Simulation summary

Q: What does r²SCAN give for a regular Si-O bond near the interface of nitrided SiO2 on 4H-SiC(11-20) (0.7 Å into the amorphous SiO2 from interface 1, total charge 0, reaction: Si-O + HF → Si-F + H-O) (remark: one path at one site in one model; an end point may not be fully relaxed; not checked against measurements)?
A: The E_a,fwd is 1.11 eV, the activation energy for the reverse reaction, E_a,r is 0.17 eV and the E_FS − E_IS is 0.94 eV.

Q: What does HSE give for a Si dangling bond (backed by two Si and one Ge, a model of the Pb1 centre) near the interface of Si0.75Ge0.25(001)/SiO2 interface with Si0.75Ge0.25 pseudomorphically strained to Si (1.0 Å into the Si0.75Ge0.25 from interface 1, total charge 0, reaction: Si-H + H2O → Si-OH + H2) (remark: one path at one site in one model; not checked against measurements)?
A: The E_a,fwd is 2.15 eV.

Q: What does r²SCAN give for three-coordinated Si bonded to one Ge, one O and one Si near the interface of HfO2/SiO2 on Si0.75Ge0.25(001) biaxially strained to Si (0.6 Å into the Si0.75Ge0.25 from interface 1, the upper (001) face of Si0.75Ge0.25 against SiO2, total charge -1, reaction: Si-H + H in a bond of the channel → bare Si + H2) (remark: one path at one site in one model; the bonds that change differ from those named; an end point may not be fully relaxed; more than one step, with one saddle converged; the same calculation in HSE06 missed its lab check)?
A: The E_a,fwd is 0.12 eV.

Task: estimate the HSE result for a Ge dangling bond backed by two O and one Ge near the GeO2/Ge(001) interface (model 2) (1.1 Å into the amorphous GeO2 from interface 1, total charge 0, reaction: Ge• + HF → Ge-F + H) (remark: one path at one site in one model; a route with other bond changes is lower; an end point may not be fully relaxed; more than one step, with one saddle converged; the path dips below its start; not checked against measurements).
Answer: E_a,fwd 1.84 eV